Formula  System  Method  Remark  Result
GaP (F-43m) at a substitutional Tl doping level of 7.7×10²⁰ cm⁻³ (Ga-site dopant fraction x = 3.12%)  periodic dopants in the neutral charge state, lattice vectors of the r2SCAN-relaxed undoped host, spin-orbit effects omitted  HSE06 on r2SCAN geometries  not checked against measurements  conduction electron group velocity as a fraction of the undoped band's at the filling level for one electron per dopant atom, corrected for folding by the dopant superlattice 0.99; unfolded conduction-band spectral weight at the Fermi level expected for one electron per dopant 96 %; thallium admixture in the conduction band at the level reached if each dopant gave one electron 2.8 %; replaced-atom character of the undoped conduction band at the energy corresponding to a filling of one electron per dopant 1.9 %
γ-InSe (R3m) doped with Cd on 2% of the In sites (3.4×10²⁰ cm⁻³)  bulk layered crystal, periodic array of neutral dopants, site beside 3 Se and 1 In (in its layer's upper half, along z), at the undoped r2SCAN+rVV10 lattice, site symmetry 3m, no spin-orbit coupling  LAK on r2SCAN+rVV10 geometries  not checked against measurements; another form is close in energy, and other methods may prefer it  carrier group velocity at the Fermi surface divided by that of the pristine host band, corrected for the array's zone folding 0.98; spectral weight of the unfolded band at the Fermi surface 88 %; proportion of the band's wavefunction weight on Cd sites at E = E_F 2.7 %; percentage contribution of the replaced atom to the undoped band at the Fermi level 0.6 %
BP:Si (F-43m, N_Si = 6.7×10²⁰ cm⁻³, 1.56% of B sites)  periodic array of neutral dopants, at the undoped r2SCAN lattice, no spin-orbit coupling  DFT-r2SCAN  not checked against measurements  carrier group velocity at the Fermi surface divided by that of the pristine host band, corrected for the array's zone folding 0.99; spectral weight of the unfolded band at the Fermi surface 97 %; proportion of the band's wavefunction weight on Si sites at E = E_F 2.3 %; percentage contribution of the replaced atom to the undoped band at the Fermi level 0.6 %
γ-InSe (R3m) with Si on 3.12% of the In sites (5.3×10²⁰ cm⁻³)  bulk layered crystal, periodic array of neutral dopants, site beside 3 Se and 1 In (in its layer's upper half, along z), at the undoped r2SCAN+rVV10 lattice, site symmetry 3m, no spin-orbit coupling  TASK on r2SCAN+rVV10 geometries  not checked against measurements; another form is close in energy, and other methods may prefer it  carrier group velocity at the Fermi surface divided by that of the pristine host band, corrected for the array's zone folding 0.89; spectral weight of the unfolded band at the Fermi surface 85 %; proportion of the band's wavefunction weight on Si sites at E = E_F 2.8 %; percentage contribution of the replaced atom to the undoped band at the Fermi level 1.3 %
Zr-doped GaN (P63mc, 1.39% of Ga sites substituted, 6.1×10²⁰ cm⁻³)  periodic array of neutral dopants, at the undoped r2SCAN lattice, no spin-orbit coupling  DFT-r2SCAN  not checked against measurements  carrier group velocity at the Fermi surface divided by that of the pristine host band, corrected for the array's zone folding 0.98; spectral weight of the unfolded band at the Fermi surface 98 %; proportion of the band's wavefunction weight on Zr sites at E = E_F 0.9 %; percentage contribution of the replaced atom to the undoped band at the Fermi level 0.5 %
α-Ga2O3 (R-3c) with W/(W+Ga) = 6.25% (2.6×10²¹ cm⁻³)  periodic array of neutral dopants, at the undoped r2SCAN lattice, no spin-orbit coupling  LAK on r2SCAN geometries  not checked against measurements  conduction electron group velocity as a fraction of the undoped band's at the filling level for one electron per dopant atom, corrected for folding by the dopant superlattice 0.98; unfolded conduction-band spectral weight at the Fermi level expected for one electron per dopant 93 %; tungsten admixture in the conduction band at the level reached if each dopant gave one electron 2.6 %; replaced-atom character of the undoped conduction band at the energy corresponding to a filling of one electron per dopant 3.3 %
InN:S (P63mc, [S] = 2.0×10²¹ cm⁻³, 6.25% of N sites)  periodic array of neutral dopants, at the undoped r2SCAN lattice, no spin-orbit coupling  HSE06 on r2SCAN geometries  not checked against measurements  carrier group velocity at the Fermi surface divided by that of the pristine host band, corrected for the array's zone folding 1.01; spectral weight of the unfolded band at the Fermi surface 93 %; proportion of the band's wavefunction weight on S sites at E = E_F 1.8 %; percentage contribution of the replaced atom to the undoped band at the Fermi level 3.8 %
cubic SrTiO3 (Pm-3m) containing 2.1×10²¹ cm⁻³ substitutional Nb on Ti sites (12.5% site fraction)  periodic array of neutral dopants, at the undoped r2SCAN lattice, no spin-orbit coupling  DFT-r2SCAN  not checked against measurements; forms that distort the whole host were lower  carrier group velocity at the Fermi surface divided by that of the pristine host band, corrected for the array's zone folding 1.05; spectral weight of the unfolded band at the Fermi surface 97 %; proportion of the band's wavefunction weight on Nb sites at E = E_F 10 %; percentage contribution of the replaced atom to the undoped band at the Fermi level 12 %
α-Ga2O3 (R-3c) with 1.56 at.% of the Ga sublattice occupied by Ta (6.5×10^20 cm^-3)  periodic array of neutral dopants, at the undoped r2SCAN lattice, site symmetry 1, no spin-orbit coupling  LAK on r2SCAN geometries  not checked against measurements; another form is close in energy, and other methods may prefer it  carrier group velocity at the Fermi surface divided by that of the pristine host band, corrected for the array's zone folding 0.98; spectral weight of the unfolded band at the Fermi surface 98 %; proportion of the band's wavefunction weight on Ta sites at E = E_F 0.8 %; percentage contribution of the replaced atom to the undoped band at the Fermi level 0.9 %
C-doped InAlP2 (P4̅m2), 1.56% C_P, 3.4×10²⁰ cm⁻³  ordered alloy, periodic array of neutral dopants, at the undoped r2SCAN lattice, no spin-orbit coupling  LAK on r2SCAN geometries  not checked against measurements  carrier group velocity at the Fermi surface divided by that of the pristine host band, corrected for the array's zone folding 0.98; spectral weight of the unfolded band at the Fermi surface 96 %; proportion of the band's wavefunction weight on C sites at E = E_F 2.0 %; percentage contribution of the replaced atom to the undoped band at the Fermi level 1.2 %
GaP:Si (F-43m, N_Si = 3.9×10²⁰ cm⁻³, 1.56% of Ga sites)  periodic array of neutral dopants, at the undoped r2SCAN lattice, no spin-orbit coupling  DFT-r2SCAN  not checked against measurements  carrier group velocity at the Fermi surface divided by that of the pristine host band, corrected for the array's zone folding 0.95; spectral weight of the unfolded band at the Fermi surface 84 %; proportion of the band's wavefunction weight on Si sites at E = E_F 4.1 %; percentage contribution of the replaced atom to the undoped band at the Fermi level 1.0 %
GaP:Sn (F-43m, N_Sn = 7.7×10²⁰ cm⁻³, 3.12% of Ga sites)  periodic array of neutral dopants, at the undoped r2SCAN lattice, no spin-orbit coupling  DFT-r2SCAN  not checked against measurements  carrier group velocity at the Fermi surface divided by that of the pristine host band, corrected for the array's zone folding 0.96; spectral weight of the unfolded band at the Fermi surface 87 %; proportion of the band's wavefunction weight on Sn sites at E = E_F 8.3 %; percentage contribution of the replaced atom to the undoped band at the Fermi level 1.9 %
GaAlAs2 (P-4m2) with Cd on 6.25% of the Al sites (6.8×10²⁰ cm⁻³)  ordered alloy, periodic array of neutral dopants, at the undoped r2SCAN lattice, no spin-orbit coupling  HSE06 on r2SCAN geometries  not checked against measurements  carrier group velocity at the Fermi surface divided by that of the pristine host band, corrected for the array's zone folding 0.96; spectral weight of the unfolded band at the Fermi surface 83 %; proportion of the band's wavefunction weight on Cd sites at E = E_F 4.1 %; percentage contribution of the replaced atom to the undoped band at the Fermi level 0.5 %
Br_Se-doped wurtzite CdSe (P63mc, 2.78% of Se sites, 4.9×10²⁰ cm⁻³)  periodic array of neutral dopants, at the undoped r2SCAN+rVV10 lattice, no spin-orbit coupling  DFT-r2SCAN  not checked against measurements  carrier group velocity at the Fermi surface divided by that of the pristine host band, corrected for the array's zone folding 0.99; spectral weight of the unfolded band at the Fermi surface 98 %; proportion of the band's wavefunction weight on Br sites at E = E_F 1.3 %; percentage contribution of the replaced atom to the undoped band at the Fermi level 1.5 %
InP:Hg (F-43m, N_Hg = 6.1×10²⁰ cm⁻³, 3.12% of In sites)  periodic array of neutral dopants, at the undoped r2SCAN+rVV10 lattice, no spin-orbit coupling  DFT-r2SCAN  not checked against measurements  carrier group velocity at the Fermi surface divided by that of the pristine host band, corrected for the array's zone folding 0.99; spectral weight of the unfolded band at the Fermi surface 86 %; proportion of the band's wavefunction weight on Hg sites at E = E_F 5.0 %; percentage contribution of the replaced atom to the undoped band at the Fermi level 0.8 %
BAs:Zn (F-43m, N_Zn = 5.7×10²⁰ cm⁻³, 1.56% of B sites)  periodic array of neutral dopants, at the undoped r2SCAN lattice, no spin-orbit coupling  TASK on r2SCAN geometries  not checked against measurements  carrier group velocity at the Fermi surface divided by that of the pristine host band, corrected for the array's zone folding 0.92; spectral weight of the unfolded band at the Fermi surface 78 %; proportion of the band's wavefunction weight on Zn sites at E = E_F 5.1 %; percentage contribution of the replaced atom to the undoped band at the Fermi level 0.7 %
GaN:Bi (P63mc, [Bi] = 2.7×10²¹ cm⁻³, 6.25% of N sites)  periodic array of neutral dopants, at the undoped r2SCAN lattice, no spin-orbit coupling  HSE06 on r2SCAN geometries  not checked against measurements  conduction electron group velocity as a fraction of the undoped band's at the filling level for one electron per dopant atom, corrected for folding by the dopant superlattice 0.95; unfolded conduction-band spectral weight at the Fermi level expected for one electron per dopant 52 %; bismuth admixture in the conduction band at the level reached if each dopant gave one electron 0.5 %; replaced-atom character of the undoped conduction band at the energy corresponding to a filling of one electron per dopant 4.1 %
4H-SiC (P63mc) with Tl on 1.56% of the Si sites (7.6×10²⁰ cm⁻³)  periodic array of neutral dopants, site beside 4 C (hexagonal), at the undoped r2SCAN lattice, site symmetry 3m, no spin-orbit coupling  HSE06 on r2SCAN geometries  not checked against measurements; another form is close in energy, and other methods may prefer it  band velocity relative to the undoped band's, corrected for the dopant array's band folding, valence band, at the level one hole per dopant would reach 0.87; Bloch character retained by the unfolded valence band at the energy to which one hole per dopant would empty it 61 %; Tl orbital weight in the valence band at E_F for one hole per dopant 4.5 %; pristine-crystal projected weight of the VB on the substituted atom at the level one hole per dopant would reach 0.4 %
2H-WS2 (P63/mmc) substitutionally doped with iodine to 3.7×10²⁰ cm⁻³ (1% of the sulfur sites)  bulk layered crystal, periodic array of neutral dopants, at the undoped r2SCAN+rVV10 lattice, no spin-orbit coupling  r2SCAN on r2SCAN+rVV10 geometries  not checked against measurements; its carriers are neither clearly free nor bound  conduction electron group velocity as a fraction of the undoped band's at the filling level for one electron per dopant atom, corrected for folding by the dopant superlattice 0.82; unfolded conduction-band spectral weight at the Fermi level expected for one electron per dopant 56 %; iodine admixture in the conduction band at the level reached if each dopant gave one electron 6.6 %; replaced-atom character of the undoped conduction band at the energy corresponding to a filling of one electron per dopant 0.3 %
Si3Ge in the P-4m2 structure with 1.04% substitution of Si by Tl (3.8×10²⁰ cm⁻³)  ordered alloy, periodic array of neutral dopants, site beside 2 Si and 2 Ge, at the undoped r2SCAN lattice, site symmetry mm2, no spin-orbit coupling  LAK on r2SCAN geometries  not checked against measurements; another form is close in energy, and other methods may prefer it; its carriers are neither clearly free nor bound  band velocity relative to the undoped band's, corrected for the dopant array's band folding, valence band, at the level one hole per dopant would reach 0.85; Bloch character retained by the unfolded valence band at the energy to which one hole per dopant would empty it 56 %; Tl orbital weight in the valence band at E_F for one hole per dopant 11 %; pristine-crystal projected weight of the VB on the substituted atom at the level one hole per dopant would reach 0.7 %
S-substituted GaSb (F-43m, Sb-site dopant fraction 6.25%, dopant concentration 1.1×10²¹ cm⁻³)  periodic array of neutral dopants, at the undoped r2SCAN+rVV10 lattice, no spin-orbit coupling  DFT-r2SCAN  not checked against measurements; the mass is rough, as the band is strongly mixed  carrier group velocity at the Fermi surface divided by that of the pristine host band, corrected for the array's zone folding 0.89
Se-substituted BP (F-43m, P-site dopant fraction 6.25%, dopant concentration 2.7×10²¹ cm⁻³)  periodic array of neutral dopants, at the undoped r2SCAN lattice, no spin-orbit coupling  HSE06 on r2SCAN geometries  not checked against measurements  carrier group velocity at the Fermi surface divided by that of the pristine host band, corrected for the array's zone folding 1; spectral weight of the unfolded band at the Fermi surface 90 %; proportion of the band's wavefunction weight on Se sites at E = E_F 7.0 %; percentage contribution of the replaced atom to the undoped band at the Fermi level 3.9 %
ZnSe:Al (F-43m, N_Al = 6.9×10²⁰ cm⁻³, 3.12% of Zn sites)  periodic array of neutral dopants, at the undoped r2SCAN lattice, no spin-orbit coupling  LAK on r2SCAN geometries  not checked against measurements  carrier group velocity at the Fermi surface divided by that of the pristine host band, corrected for the array's zone folding 0.98; spectral weight of the unfolded band at the Fermi surface 96 %; proportion of the band's wavefunction weight on Al sites at E = E_F 3.1 %; percentage contribution of the replaced atom to the undoped band at the Fermi level 1.4 %
orthorhombic Pmc2₁ MgZnO2 with Si at 2.6×10²¹ cm⁻³ on 12.5% of Mg sites  ordered alloy, periodic array of neutral dopants, at the undoped r2SCAN lattice, no spin-orbit coupling  DFT-r2SCAN  not checked against measurements  carrier group velocity at the Fermi surface divided by that of the pristine host band, corrected for the array's zone folding 0.87; spectral weight of the unfolded band at the Fermi surface 86 %; proportion of the band's wavefunction weight on Si sites at E = E_F 1.4 %; percentage contribution of the replaced atom to the undoped band at the Fermi level 0.9 %
Bi-doped ZnO (P63mc, 1.39% of Zn sites substituted, 5.9×10²⁰ cm⁻³)  periodic array of neutral dopants, at the undoped r2SCAN lattice, no spin-orbit coupling  LAK on r2SCAN geometries  not checked against measurements  carrier group velocity at the Fermi surface divided by that of the pristine host band, corrected for the array's zone folding 0.94; spectral weight of the unfolded band at the Fermi surface 91 %; proportion of the band's wavefunction weight on Bi sites at E = E_F 1.8 %; percentage contribution of the replaced atom to the undoped band at the Fermi level 0.7 %
S-substituted BAs (F-43m, As-site dopant fraction 3.12%, dopant concentration 1.1×10²¹ cm⁻³)  periodic array of neutral dopants, at the undoped r2SCAN lattice, no spin-orbit coupling  LAK on r2SCAN geometries  not checked against measurements  carrier group velocity at the Fermi surface divided by that of the pristine host band, corrected for the array's zone folding 0.92; spectral weight of the unfolded band at the Fermi surface 84 %; proportion of the band's wavefunction weight on S sites at E = E_F 8.6 %; percentage contribution of the replaced atom to the undoped band at the Fermi level 1.8 %
InAlP2 (P-4m2) with S on 6.25% of the P sites (1.4×10²¹ cm⁻³)  ordered alloy, periodic array of neutral dopants, at the undoped r2SCAN lattice, no spin-orbit coupling  DFT-r2SCAN  not checked against measurements  carrier group velocity at the Fermi surface divided by that of the pristine host band, corrected for the array's zone folding 1; spectral weight of the unfolded band at the Fermi surface 91 %; proportion of the band's wavefunction weight on S sites at E = E_F 4.0 %; percentage contribution of the replaced atom to the undoped band at the Fermi level 2.1 %
InAlP2 (P-4m2) with Ge on 12.5% of the Al sites (1.4×10²¹ cm⁻³)  ordered alloy, periodic array of neutral dopants, at the undoped r2SCAN lattice, no spin-orbit coupling  TASK on r2SCAN geometries  not checked against measurements  conduction electron group velocity as a fraction of the undoped band's at the filling level for one electron per dopant atom, corrected for folding by the dopant superlattice 0.94; unfolded conduction-band spectral weight at the Fermi level expected for one electron per dopant 94 %; germanium admixture in the conduction band at the level reached if each dopant gave one electron 10 %; replaced-atom character of the undoped conduction band at the energy corresponding to a filling of one electron per dopant 2.3 %
ZnTe:Cl (F-43m, N_Cl = 2.8×10²⁰ cm⁻³, 1.56% of Te sites)  periodic array of neutral dopants, at the undoped r2SCAN+rVV10 lattice, no spin-orbit coupling  TASK on r2SCAN geometries  not checked against measurements  carrier group velocity at the Fermi surface divided by that of the pristine host band, corrected for the array's zone folding 0.98; spectral weight of the unfolded band at the Fermi surface 96 %; proportion of the band's wavefunction weight on Cl sites at E = E_F 1.1 %; percentage contribution of the replaced atom to the undoped band at the Fermi level 0.7 %
Se-substituted beta-Ga2O3 (C2/m, O-site fraction 1.11%, dopant concentration 6.3×10²⁰ cm⁻³)  periodic array of neutral dopants, site beside 3 Ga (1 of them tetrahedral), at the undoped r2SCAN lattice, no spin-orbit coupling  LAK on r2SCAN geometries  not checked against measurements  conduction electron group velocity as a fraction of the undoped band's at the filling level for one electron per dopant atom, corrected for folding by the dopant superlattice 1.01; unfolded conduction-band spectral weight at the Fermi level expected for one electron per dopant 97 %; selenium admixture in the conduction band at the level reached if each dopant gave one electron 0.9 %; replaced-atom character of the undoped conduction band at the energy corresponding to a filling of one electron per dopant 0.5 %
3C-SiC:O (F-43m, [O] = 3.0×10²¹ cm⁻³, 6.25% of Si sites)  periodic array of neutral dopants, at the undoped r2SCAN lattice, site symmetry mm2, no spin-orbit coupling  TASK on r2SCAN geometries  not checked against measurements  conduction electron group velocity as a fraction of the undoped band's at the filling level for one electron per dopant atom, corrected for folding by the dopant superlattice 0.85; unfolded conduction-band spectral weight at the Fermi level expected for one electron per dopant 68 %; oxygen admixture in the conduction band at the level reached if each dopant gave one electron 8.9 %; replaced-atom character of the undoped conduction band at the energy corresponding to a filling of one electron per dopant 4.7 %
substitutionally Br-doped w-CdSe (P6_3mc), Br on 6.25% of the Se sites, 1.1×10²¹ cm⁻³  periodic array of neutral dopants, at the undoped r2SCAN+rVV10 lattice, no spin-orbit coupling  TASK on r2SCAN geometries  not checked against measurements  carrier group velocity at the Fermi surface divided by that of the pristine host band, corrected for the array's zone folding 0.98; spectral weight of the unfolded band at the Fermi surface 94 %; proportion of the band's wavefunction weight on Br sites at E = E_F 3.2 %; percentage contribution of the replaced atom to the undoped band at the Fermi level 3.0 %